1. (001)-oriented polar orthorhombic HfO₂ (space group Pca2_1) between short-circuited (110)-oriented molybdenum electrodes, 8 cation planes thick, bcc Mo strained to fit the film, abrupt single-domain model, polarization counted from cubic fluorite: LDA on r2SCAN+rVV10 geometries (remark: the same calculation in r2SCAN+rVV10 missed its lab check; includes any change in the interface's bonding) n-type SBH difference between polarization states (away from minus toward the electrode) -0.42 eV
2. a shorted capacitor of polar (Pca21) Hf0.5Zr0.5O2 (001) between Mo(110) electrodes, 8 cation planes thick, ordered alloy, bcc Mo strained to fit the film, abrupt single-domain model, polarization counted from cubic fluorite, with 1/2 O added for each outermost cation at its top interface, at the top electrode: LDA on r2SCAN+rVV10 geometries (remark: the same calculation in r2SCAN+rVV10 missed its lab check; includes any change in the interface's bonding) n-type SBH difference between polarization states (away from minus toward the electrode) -0.19 eV
3. a shorted capacitor of tetragonal (P4mm) PbZr0.5Ti0.5O3 (001) between Ir-ended IrAl(001) electrodes, 16 cation planes thick, ending in (Zr,Ti)O2 below and PbO above, ordered alloy, CsCl-type IrAl strained to fit the film, abrupt single-domain model, at the bottom electrode: TASK on r2SCAN+rVV10 geometries (remark: the same calculation in r2SCAN+rVV10 missed its lab check; the electrode is strained by up to 5.7%; sensitive to the k-mesh; carriers spilled into the film in r2SCAN+rVV10, so barriers and fields reflect a pinned band edge, not the interface; includes any change in the interface's bonding) n-type SBH difference between polarization states (away from minus toward the electrode) 1.76 eV
4. metal–ferroelectric–metal stack (P4mm KNbO₃ (001) film, RuAl (001) electrodes with Ru termination, short-circuited), 16 cation planes thick, ending in NbO2 below and KO above, CsCl-type RuAl strained to fit the film, abrupt single-domain model, at the top electrode: TASK on r2SCAN+rVV10 geometries (remark: the same calculation in r2SCAN+rVV10 missed its lab check; the electrode is strained by up to 5.8%; sensitive to the k-mesh; carriers spilled into the film in r2SCAN+rVV10, so barriers and fields reflect a pinned band edge, not the interface; includes any change in the interface's bonding) n-type SBH difference between polarization states (away from minus toward the electrode) 0.48 eV
5. (001)-oriented polar orthorhombic HfO₂ (space group Pca2_1) between short-circuited (110)-oriented tungsten electrodes, 8 cation planes thick, bcc W strained to fit the film, abrupt single-domain model, polarization counted from cubic fluorite, with 1/2 O added and 1/2 H added for each outermost cation at its top interface, at the top electrode: RPBE on r2SCAN+rVV10 geometries (remark: the same calculation in r2SCAN+rVV10 missed its lab check; includes any change in the interface's bonding) n-type SBH difference between polarization states (away from minus toward the electrode) -0.05 eV
6. wurtzite Al₀.₆₇Sc₀.₃₃N(0001) film sandwiched between two Mo(110) electrodes under short-circuit boundary conditions, 8 cation planes thick, ordered alloy with zigzag chains of the rarer cation, bcc Mo strained to fit the film, single domain, with Ga in place of all the outermost cations at its top interface, at the top electrode: LDA on r2SCAN+rVV10 geometries (remark: the same calculation in r2SCAN+rVV10 missed its lab check; an interface reacted; includes any change in the interface's bonding) n-type SBH difference between polarization states (away from minus toward the electrode) -1.25 eV
7. (001)-oriented polar orthorhombic Hf₀.₅Zr₀.₅O₂ (space group Pca2_1) between short-circuited (110)-oriented tungsten electrodes, 8 cation planes thick, ordered alloy, bcc W strained to fit the film, abrupt single-domain model, polarization counted from cubic fluorite, with 1 O removed for each outermost cation at its top interface, at the top electrode: RPBE on r2SCAN+rVV10 geometries (remark: the same calculation in r2SCAN+rVV10 missed its lab check; includes any change in the interface's bonding) n-type SBH difference between polarization states (away from minus toward the electrode) 0.84 eV
8. a shorted capacitor of polar (Pca21) ZrO2 (001) between Ti-ended TiN(111) electrodes, 8 cation planes thick, rock-salt TiN strained to fit the film, abrupt single-domain model, polarization counted from cubic fluorite, with 1 O added for each outermost cation at its top interface, at the top electrode: r2SCAN+rVV10 (remark: this method missed its lab check; includes any change in the interface's bonding) n-type SBH difference between polarization states (away from minus toward the electrode) 0.14 eV, effective interfacial screening length 0.013 Å
9. (001)-oriented polar orthorhombic ZrO₂ (space group Pca2_1) between short-circuited (110)-oriented molybdenum electrodes, 8 cation planes thick, bcc Mo strained to fit the film, abrupt single-domain model, polarization counted from cubic fluorite, with 1/2 O added for each outermost cation at its top interface, at the top electrode: PBEsol on r2SCAN+rVV10 geometries (remark: the same calculation in r2SCAN+rVV10 missed its lab check; includes any change in the interface's bonding) n-type SBH difference between polarization states (away from minus toward the electrode) -0.11 eV
10. TiN/Al₀.₆₇Sc₀.₃₃N/TiN stack in short circuit ((0001)-oriented wurtzite film, Ti-terminated (111) electrodes), 8 cation planes thick, ordered alloy with zigzag chains of the rarer cation, rock-salt TiN strained to fit the film, single domain, with Si in place of all the outermost cations at its top interface, at the bottom electrode: r2SCAN+rVV10 (remark: this method missed its lab check; the electrode is strained by up to 5.6%; an interface reacted; carriers spilled into the film in r2SCAN+rVV10, so barriers and fields reflect a pinned band edge, not the interface; includes any change in the interface's bonding) n-type SBH difference between polarization states (away from minus toward the electrode) -1.24 eV, effective interfacial screening length -0.045 Å
11. a shorted capacitor of polar (Pca21) Hf0.5Zr0.5O2 (111) between Ru(0001) electrodes, 6 cation planes thick, ordered alloy, hcp Ru strained to fit the film, abrupt single-domain model, polarization counted from cubic fluorite, with Mo in place of all the outermost cations and 1 O added for each outermost cation at its top interface, at the top electrode: TASK on r2SCAN+rVV10 geometries (remark: the same calculation in r2SCAN+rVV10 missed its lab check; rough, as the potential in the film isn't linear; includes any change in the interface's bonding) n-type SBH difference between polarization states (away from minus toward the electrode) 0.17 eV
12. wurtzite AlN(0001) film sandwiched between two V(111) electrodes under short-circuit boundary conditions, 8 cation planes thick, bcc V strained to fit the film, abrupt single-domain model: LDA on r2SCAN+rVV10 geometries (remark: the same calculation in r2SCAN+rVV10 missed its lab check; an electrode reconstructed; includes any change in the interface's bonding) n-type SBH difference between polarization states (away from minus toward the electrode) 0.30 eV